Calculated properties

Crystal; System; Functional; Remark; Total electron-impact ionization cross section at 12 eV [Å²]; Total electron-impact ionization cross section at 15 eV [Å²]; Total electron-impact ionization cross section at 20 eV [Å²]; Total electron-impact ionization cross section at 30 eV [Å²]; Total electron-impact ionization cross section at 50 eV [Å²]; Total electron-impact ionization cross section at 70 eV [Å²]
gaseous TiF4(thf); name: tetrafluoro(tetrahydrofuran)titanium; binary-encounter-Bethe (BEB) theory on G0W0 levels//ωB97X-D3(BJ); not checked against measurements; 0.0244; 0.725; 4.27; 10.5; 16.7; 18.9
gaseous HfF4(PMe3); name: tetrafluoro(trimethylphosphine)hafnium; binary-encounter-Bethe (BEB) theory on G0W0 levels//ωB97X-D3(BJ); not checked against measurements; 0.226; 1.11; 5.37; 12.1; 18.3; 20.3